Simulation summary

Compound	Space group	expt.	Functional	Theoretical E_g [eV]
face-centered cubic Pd	-	band gap = 0 eV (a metal, no gap)	rSCAN	0.00
Be3HgTe4	P-43m	-	r²SCAN	1.33